Simulation summary

ordered Ga0.125Al0.875N in Amm2, no. 38, neutral Al vacancy defect (site 3 of 5), supercell size: 48 atoms
functional: r2SCAN
avg. 1NN radial relaxation around the defect (+ outward, − inward): 0.144 Å
maximum change in position of a host atom: 0.339 Å

TaNbCu2Al2 in Amm2, no. 38, neutral Cu-on-Al antisite defect (next to 2 Al, 4 Cu, 3 Nb and 3 Ta), supercell size: 36 atoms
functional: r2SCAN
avg. 1NN radial relaxation around the defect (+ outward, − inward): -0.024 Å
maximum change in position of a host atom: 0.059 Å

MgZrCu4 in F-43m, no. 216, neutral Mg vacancy defect, supercell size: 24 atoms
functional: r2SCAN
avg. 1NN radial relaxation around the defect (+ outward, − inward): -0.041 Å
maximum change in position of a host atom: 0.308 Å

Ba3Au2In7 in C2/m, no. 12, neutral Ba vacancy defect (20-fold site), supercell size: 36 atoms
functional: PBEsol
avg. 1NN radial relaxation around the defect (+ outward, − inward): -0.026 Å
maximum change in position of a host atom: 0.116 Å

Mg2HgZnTe4 in P3m1, no. 156, neutral Mg vacancy defect (site 2 of 2), supercell size: 32 atoms
functional: r2SCAN
avg. 1NN radial relaxation around the defect (+ outward, − inward): -0.183 Å
maximum change in position of a host atom: 0.337 Å

ScNbRuRh in F-43m, no. 216, neutral Sc-on-Rh antisite defect, supercell size: 32 atoms
functional: r2SCAN
avg. 1NN radial relaxation around the defect (+ outward, − inward): 0.061 Å
maximum change in position of a host atom: 0.069 Å

BiTaO4 in Pnc2, no. 30, neutral Bi-on-Ta antisite defect, supercell size: 24 atoms
functional: r2SCAN
avg. 1NN radial relaxation around the defect (+ outward, − inward): 0.136 Å
maximum change in position of a host atom: 0.164 Å

ordered InSe0.5S0.5 in P6_3mc, no. 186, neutral In vacancy defect (site 2 of 4), supercell size: 48 atoms
functional: r2SCAN+D3(BJ)
avg. 1NN radial relaxation around the defect (+ outward, − inward): 0.068 Å
maximum change in position of a host atom: 1.200 Å

Pd4Ag in R-3m, neutral Ag vacancy, 35-atom cell
functional: r2SCAN
avg. 1NN radial relaxation around the defect (+ outward, − inward): -0.038 Å
maximum change in position of a host atom: 0.048 Å

Y4As3Te in Pmmm, no. 47, neutral Y vacancy defect (site 2 of 3), supercell size: 32 atoms
functional: r2SCAN
avg. 1NN radial relaxation around the defect (+ outward, − inward): -0.001 Å
maximum change in position of a host atom: 0.149 Å

WMo2VSe8 in Pmm2, neutral Se vacancy (next to 1 Mo and 2 V), 24-atom cell
functional: rVV10
avg. 1NN radial relaxation around the defect (+ outward, − inward): 0.100 Å
maximum change in position of a host atom: 0.228 Å

Ag3SbTe4 in C2/m, no. 12, neutral Ag-on-Te antisite defect (next to 4 Ag and 2 Sb), supercell size: 24 atoms
functional: r2SCAN
avg. 1NN radial relaxation around the defect (+ outward, − inward): -0.086 Å
maximum change in position of a host atom: 0.240 Å

LiIr2AgO6 in R3, no. 146, neutral Ag-on-Li antisite defect, supercell size: 40 atoms
functional: PBEsol
avg. 1NN radial relaxation around the defect (+ outward, − inward): 0.153 Å
maximum change in position of a host atom: 0.153 Å

Al7P2As5 in I-4m2, neutral Al vacancy (site 1 of 4), 70-atom cell
functional: HSE06
avg. 1NN radial relaxation around the defect (+ outward, − inward): -0.076 Å
maximum change in position of a host atom: 0.089 Å

K2CaSnO4 in P2/m, no. 10, neutral K vacancy defect (site 1 of 2), supercell size: 32 atoms
functional: r2SCAN
avg. 1NN radial relaxation around the defect (+ outward, − inward): 0.056 Å
maximum change in position of a host atom: 0.146 Å

ordered W0.75Mo0.25Mn2 in P3m1, no. 156, neutral W-on-Mn antisite defect (site 1 of 4), supercell size: 36 atoms
functional: r2SCAN
avg. 1NN radial relaxation around the defect (+ outward, − inward): 0.079 Å
maximum change in position of a host atom: 0.081 Å